Simulation summary

At the GW (G0W0@r2SCAN) level, Sr₃GeO (Imma, orthorhombic) shows a calculated smallest direct band-gap energy Eg,dir of 0.84 eV, a Z(VBM) of 0.72, a QP weight at the CBM of 0.73, a calculated band gap with SOC of 0.81 eV and a calculated direct gap Eg,dir with spin-orbit coupling included of 0.81 eV. According to HSE06, CuV₂(PO₄)₃ (C2, monoclinic) has a calculated smallest direct band-gap energy Eg,dir of 0.55 eV. At the HSE06 level, BaAuF₄ (I4/mcm, tetragonal) shows a calculated smallest direct band-gap energy Eg,dir of 3.07 eV and a calculated band gap with SOC of 2.86 eV. At the HSE06 level, AgPdO(AsO₄) (C2/c, monoclinic) shows a calculated smallest direct band-gap energy Eg,dir of 1.01 eV, a calculated band gap with SOC of 0.72 eV and a calculated direct gap Eg,dir with spin-orbit coupling included of 1.01 eV. According to HSE06, ordered In₀.₇₅Ga₀.₂₅Sb (I4̄2m, tetragonal) has a calculated smallest direct band-gap energy Eg,dir of 0.43 eV, a calculated band gap with SOC of 0.17 eV and a calculated direct gap Eg,dir with spin-orbit coupling included of 0.17 eV. According to HSE06, C13H13N (P21) has a calculated smallest direct band-gap energy Eg,dir of 4.11 eV and a calculated band gap with SOC of 4.05 eV. At the HSE06 level, RbGeVTe₃ (P2₁/m, monoclinic) shows a calculated smallest direct band-gap energy Eg,dir of 0.69 eV and a calculated band gap with SOC of 0.41 eV. According to HSE06, Rb₃Be₂PaO₆ (P3̄m1, trigonal) has a calculated smallest direct band-gap energy Eg,dir of 4.25 eV, a calculated band gap with SOC of 4.26 eV and a calculated direct gap Eg,dir with spin-orbit coupling included of 4.26 eV.